DFT results

2H-VTe2 (#194), cell parameters taken from TaTe2 / HSE06+D3(BJ) / magnetic moment 0.33 μB/atom
hexagonal MoAu7 (#187) / HSE06 / volume 17.2 Å³/atom
orthorhombic PtGeS (#29) / PBEsol / formation energy -0.67 eV/atom
tetragonal Ti3Pt4 (#139), cell parameters taken from Ti3Cu4 / PBEsol / density of states within about 0.2 eV of the Fermi level 0.734 states/eV per atom
monoclinic PtPdGeSi (#6) / PBEsol / calculated band gap 0.00 eV
trigonal MgMnTeO6 (#149), at a pressure of 8 GPa / HSE06 (remark: not the ground state) / magnetic moment 0.33 μB/atom
monoclinic Mo3PtS4Te4 (#10) / revTPSS / density of states within about 0.4 eV of the Fermi level 0.432 states/eV per atom
orthorhombic Zn3Hg2S4Te (#44), ε_biax = +1.6% in the (001) plane, all other strains zero / optB88-vdW / density of states within about 0.2 eV of the Fermi level 0.036 states/eV per atom
Zr4Nb5 (P-3m1) / PBEsol / elastic constant C33 216.6 GPa / elastic constant C44 30.15 GPa / Poisson's ratio (Hill average) 0.368 / longitudinal speed of sound in a polycrystal 4.782 km/s / transverse speed of sound in a polycrystal 2.187 km/s / elastic Debye temperature 273.4 K
rhombohedral Nb2TiTa2C5 (#160), at a pressure of 2 GPa / r2SCAN / volume 10.9 Å³/atom
monoclinic BaSrGe2Se4 (#10), cell parameters taken from BaSrSn2Se4 / r2SCAN / elastic Debye temperature 239.2 K
CdI2-type SiS2 (P-3m1), +6.75% shear strain between [0001] and [1-100] / HSE06+D3 / calculated smallest direct gap 2.815 eV / energy relative to the unstrained cell 1.229 meV/atom / shear stress 0.268 GPa
hexagonal K4Na2AsBi (#187) / r2SCAN / formation energy -0.51 eV/atom
orthorhombic EuPtAs2 (#63) / PET-OMat-S (machine-learned potential) / volume 21.8 Å³/atom
tetragonal UPb (#141) / LDA / density of states within about 0.2 eV of the Fermi level 2.417 states/eV per atom / mean Fermi velocity 1.506 10⁵ m/s / spin polarisation near the Fermi level 61.81 % / largest spin moment on one atom 2.203 μB
Ru2PO5 (I41/amd) / PBEsol / density of states within about 0.4 eV of the Fermi level 0.199 states/eV per atom